Within r2SCAN+rVV10, the reaction MoH2(C5H5)* + H2 → MoH3(C5H5)* + H* (with that H on an atom that held the fragment) on amorphous Si3N4 with 4.3 NH2 and 4.3 NH per nm², carrying the product of N-H* + MoCp2H2 → N-MoH2(C5H5)* + CpH (surface cell area 1.16 nm²) (remark: one patch of a glass that a learned potential made; the slab has a lower form) is found to have a Bader charge of the reacting N atom at the transition state of -1.66 e and a Bader charge of the reacting Mo atom at the transition state of 1.46 e. The reaction N-H* + MoF6 → N-MoF5* + HF on TiN(111), with a full layer of NH in the places of the next N (0.93 nm² cell) was studied in r2SCAN+rVV10, where its Bader charge of the reacting N atom at the transition state equals -1.60 e, its Bader charge of the reacting H atom at the transition state equals 0.63 e, its Bader charge of the reacting Mo atom at the transition state equals 2.76 e and its Bader charge of the reacting F atom at the transition state equals -0.71 e.